First-principles data

When TaAu2Cu (space group P4/mmm) is calculated with EAM (force field) (remark: doubtful: it relaxed to a cell whose proportions differ from the given one's by over 8%), the Hill shear modulus is 20.06 GPa, the isotropic Young's modulus in the Voigt–Reuss–Hill (VRH) scheme is 57.07 GPa, the elastic stiffness c11 is 123.3 GPa, the elastic stiffness c12 is 120.3 GPa, the elastic stiffness c13 is 137.0 GPa and the elastic stiffness c33 is 175.4 GPa.
We ran PET-OMAD-S+D3(BJ) (machine-learned potential) on TiHf2S5Se (space group Cm) and found that its Hill shear modulus is 34.51 GPa, its isotropic Young's modulus in the Voigt–Reuss–Hill (VRH) scheme is 83.88 GPa and its Poisson's ratio from the Hill-averaged bulk and shear moduli is 0.215.
When In4GaAs2Bi3 (space group R3m) is calculated with DFT-PBEsol, the Hill shear modulus is 16.53 GPa, the isotropic Young's modulus in the Voigt–Reuss–Hill (VRH) scheme is 43.96 GPa, the elastic stiffness c11 is 66.82 GPa, the elastic stiffness c12 is 34.49 GPa, the elastic stiffness c13 is 27.42 GPa and the elastic stiffness c33 is 74.30 GPa.
We ran PET-OMat-S (machine-learned potential) on Al2WV3C2 (space group P3m1) and found that its Hill shear modulus is 121.1 GPa, its isotropic Young's modulus in the Voigt–Reuss–Hill (VRH) scheme is 294.7 GPa, its elastic stiffness c11 is 328.3 GPa, its elastic stiffness c12 is 79.50 GPa, its elastic stiffness c13 is 109.7 GPa and its elastic stiffness c33 is 305.3 GPa.
When Cu2NiCo (space group P4/mmm) is calculated with EAM (force field), the Hill shear modulus is 68.16 GPa, the isotropic Young's modulus in the Voigt–Reuss–Hill (VRH) scheme is 177.1 GPa, the elastic stiffness c11 is 199.1 GPa, the elastic stiffness c12 is 125.6 GPa, the elastic stiffness c13 is 120.3 GPa and the elastic stiffness c33 is 191.3 GPa.
We ran PET-MAD-S 1.6 (machine-learned potential) on ScZr2N3 (space group Immm) and found that its Hill shear modulus is 151.9 GPa, its isotropic Young's modulus in the Voigt–Reuss–Hill (VRH) scheme is 370.2 GPa, its Poisson's ratio from the Hill-averaged bulk and shear moduli is 0.218, its longitudinal acoustic velocity (polycrystalline average) is 8.183 km s⁻¹, its transverse sound velocity v_t of the polycrystalline aggregate is 4.912 km s⁻¹ and its Debye temperature Θ_D from the average sound velocity is 709.8 K.
We ran DFT-PBEsol on Hg4SSe3 (space group Cm) and found that its Hill shear modulus is 14.19 GPa, its isotropic Young's modulus in the Voigt–Reuss–Hill (VRH) scheme is 39.06 GPa, its Poisson's ratio from the Hill-averaged bulk and shear moduli is 0.377, its longitudinal acoustic velocity (polycrystalline average) is 3.002 km s⁻¹, its transverse sound velocity v_t of the polycrystalline aggregate is 1.335 km s⁻¹ and its Debye temperature Θ_D from the average sound velocity is 147.8 K.
We ran DFT (LDA) on In4SbPBi2 (space group I-4) and found that its Hill shear modulus is 21.42 GPa, its isotropic Young's modulus in the Voigt–Reuss–Hill (VRH) scheme is 55.86 GPa, its highest zone-center phonon frequency of the computed cell is 299.4 1/cm, its energy of mixing ΔE_mix (reference states: In2SbBi and In2PBi, both in space group I-42d) is 6.877 meV per atom, its Poisson's ratio from the Hill-averaged bulk and shear moduli is 0.304 and its longitudinal acoustic velocity (polycrystalline average) is 3.402 km s⁻¹.
We ran PET-OMat-S (machine-learned potential) on InGaNAs (space group Pmn21) and found that its Hill shear modulus is 45.42 GPa, its isotropic Young's modulus in the Voigt–Reuss–Hill (VRH) scheme is 115.2 GPa, its Poisson's ratio from the Hill-averaged bulk and shear moduli is 0.268, its H_V (empirical estimate) is 6.859 GPa, its longitudinal acoustic velocity (polycrystalline average) is 4.952 km s⁻¹ and its transverse sound velocity v_t of the polycrystalline aggregate is 2.789 km s⁻¹.
When SnAuNi2 (space group Fm-3m) is calculated with PET-OMAD-S (machine-learned potential), the Hill shear modulus is 30.74 GPa, the isotropic Young's modulus in the Voigt–Reuss–Hill (VRH) scheme is 86.77 GPa, the elastic stiffness c11 is 171.8 GPa, the elastic stiffness c12 is 158.8 GPa, the elastic stiffness c44 is 74.12 GPa and the Poisson's ratio from the Hill-averaged bulk and shear moduli is 0.411.
We ran Hartree-Fock on MgCdSi2SbAs3 (space group P1) and found that its Hill shear modulus is 40.52 GPa, its isotropic Young's modulus in the Voigt–Reuss–Hill (VRH) scheme is 100.6 GPa, its highest zone-center phonon frequency of the computed cell is 415.5 1/cm, its energy of mixing ΔE_mix (reference states: MgCdSi2As4 and MgCdSi2Sb4, both in space group I-4) is 21.12 meV per atom, its Poisson's ratio from the Hill-averaged bulk and shear moduli is 0.241 and its longitudinal acoustic velocity (polycrystalline average) is 5.287 km s⁻¹.
We ran optB88-vdW on Li2Ca2SbBi (space group P-6m2) and found that its Hill shear modulus is 29.87 GPa, its isotropic Young's modulus in the Voigt–Reuss–Hill (VRH) scheme is 70.33 GPa, its elastic stiffness c11 is 86.87 GPa, its elastic stiffness c12 is 17.16 GPa and its elastic stiffness c13 is 19.93 GPa.